compound & space group & case & functional & remark & defect formation energy [eV] \\
\hline
VPt$_{4}$Pd$_{2}$ & C2/m, monoclinic & neutral antisite vanadium on the Pd sublattice, 28-atom cell, μ$_{i}$ = μ$_{i}$(pure element) & SG4 & doubtful: it includes the strain energy of another functional's geometry & -0.85 \\
HfTa$_{2}$Si$_{2}$ & P4/mbm, tetragonal & neutral antisite Si on the Hf sublattice (Si$_\text{Hf}$), 40-atom cell, μ$_{i}$ = μ$_{i}$(pure element) & DFT-PBEsol & - & 2.80 \\
MgTaRh2 & I4/mmm & neutral Rh vacancy, 32-atom cell, from the pure elements & DFT-r2SCAN & - & 2.68 \\
YSc$_{2}$ZrSb$_{2}$ & I4mm, tetragonal & neutral Zr monovacancy (V$_\text{Zr}$), 30-atom cell, μ$_{i}$ = μ$_{i}$(pure element) & DFT-PBEsol & - & 1.97 \\
Cd$_{7}$ZnS$_{8}$ & Imm2, orthorhombic & neutral Cd monovacancy (V$_\text{Cd}$) (site 4 of 4), 32-atom cell, μ$_{i}$ = μ$_{i}$(pure element) & DFT-r2SCAN & - & 3.31 \\
Fe6CoGe & P4/mmm & neutral Fe vacancy (site 1 of 3), 32-atom cell, from the pure elements & DFT-PBEsol & - & 1.58 \\
Hf3Zr3GaBi2 & P-62m & neutral Hf-on-Zr antisite, 27-atom cell, from the pure elements & DFT-HSE06 & doubtful: it includes the strain energy of another functional's geometry & 0.43 \\
Mg$_{2}$MnGaN$_{4}$ & Pmn2$_{1}$, orthorhombic & neutral N monovacancy (V$_\text{N}$) (site 3 of 3), 32-atom cell, μ$_{i}$ = μ$_{i}$(pure element) & SevenNet-0 (machine-learned potential) & - & 1.32 \\
RbMgBO$_{3}$ & P2$_{1}$3, cubic & neutral Mg monovacancy (V$_\text{Mg}$), 24-atom cell, μ$_{i}$ = μ$_{i}$(pure element) & PET-OMat-S+D3(BJ) (machine-learned potential) & - & 8.22 \\
Ti$_{4}$GeC$_{2}$P & P$\bar{6}$m2, hexagonal & neutral Ti monovacancy (V$_\text{Ti}$) (site 1 of 2), 32-atom cell, μ$_{i}$ = μ$_{i}$(pure element) & DFT-HSE06 & doubtful: it includes the strain energy of another functional's geometry & 6.00 \\
RaB$_{2}$PbO$_{6}$ & R$\bar{3}$, rhombohedral & neutral Cu interstitial defect (Cu$_\text{i}$), 30-atom cell, μ$_{i}$ = μ$_{i}$(pure element) & DFT-PBEsol & - & 1.46 \\
Y$_{3}$PtPd$_{2}$In$_{3}$ & P31m, trigonal & neutral Pd monovacancy (V$_\text{Pd}$), 27-atom cell, μ$_{i}$ = μ$_{i}$(pure element) & DFT-r2SCAN & - & 2.26 \\